Calculated properties

Task: estimate the HISS result for Cd on Hf's site in monoclinic HfO2 (P21/c) (net spin 1 μB at charge -1 and 0 μB at charge -2) (remark: one charge is never the lowest (negative U); this method missed its lab check).
Answer: transition level above valence band (-1/-2) 1.61 eV and transition level below conduction band (-1/-2) 4.97 eV

Q: What does r²SCAN+rVV10 with HSE06 band edges give for a rhenium substitutional on molybdenum in rhombohedral molybdenum disulphide (remark: spin-orbit coupling matters here, and is left out; less sure for a partly filled d or f shell)?
A: The transition level above valence band (+1/0) is 1.20 eV and the transition level below conduction band (+1/0) is 0.23 eV.

Q: What does dielectric-dependent range-separated hybrid r²SCAN give for Nb substituting for W in free-standing monolayer 2H-WS2 (remark: such values missed their lab check)?
A: The transition level above valence band (0/-1) is 0.93 eV, the transition level below conduction band (0/-1) is 1.99 eV and the transition level relative to the vacuum level (0/-1) is -5.50 eV.

Task: estimate the r²SCAN with HSE06 band edges result for a hydrogen interstitial in monoclinic zirconium dioxide (#14) (remark: a lower state may be missing; the host's gap may be too narrow).
Answer: transition level above valence band (+1/-1) 3.91 eV and transition level below conduction band (+1/-1) 1.30 eV

Q: What does DD-r²SCAN give for Ag on Si's site in 4H-SiC (P63mc) (on the hexagonal site of Si, net spin 2 μB at charge -1 and 1 μB at charge -2) (remark: the spin is unsure)?
A: The transition level above valence band (-1/-2) is 2.19 eV and the transition level below conduction band (-1/-2) is 1.32 eV.

Task: estimate the r2SCAN result for Pt on Si's site in diamond cubic Si (Fd-3m) (net spin 1 μB at charge +1 and 0 μB at charge 0) (remark: the spin is unsure; this method missed its lab check).
Answer: transition level above valence band (+1/0) 0.21 eV and transition level below conduction band (+1/0) 0.56 eV
Experiment gives Si (Fd-3m) a defect level above the valence band of 0.32 eV (for Pt, deep donor) and a defect level below the conduction band of 0.82 eV (for Pt, donor).

Task: estimate the G₀W₀@r²SCAN + r²SCAN relaxation energies result for a tin substitutional on silicon in α-silicon nitride (6c site, 4-fold coordinated by nitrogen, average site–N distance 1.74 Å) (remark: the host's gap may be too narrow; not converged with the cell's size; not checked against measurements).
Answer: transition level above valence band (0/-2) 4.80 eV

Q: What does r²SCAN+rVV10 with HSE06 band edges give for a barium substitutional on tungsten in 2H-tungsten diselenide (remark: not converged with the cell's size)?
A: The transition level above valence band (0/-1) is 0.47 eV and the transition level below conduction band (0/-1) is 1.04 eV.